First-principles data

Q: What does DD-PBE0 on HSE06 geometries give for a N atom occupying an As lattice site paired with an O atom occupying an As lattice site in GaAs (charge 0, spin 1/2, about Cs symmetry) (remark: this charge is never the stable one)?
A: The total net spin on arsenic atoms is 0.30 electrons, the total net spin on gallium atoms is 0.56 electrons, the total net spin on nitrogen atoms is 0.08 electrons and the total net spin on oxygen atoms is 0.05 electrons.

Task: estimate the DD-PBE0 on HSE06 geometries result for an As atom occupying a Ge lattice site paired with an As atom occupying a Ge lattice site in rutile GeO2 (P4_2/mnm) (charge +1, spin 1/2, about C2v symmetry) (remark: this charge is never the stable one).
Answer: total net spin on arsenic atoms 0.30 electrons, total net spin on germanium atoms 0.07 electrons and total net spin on oxygen atoms 0.63 electrons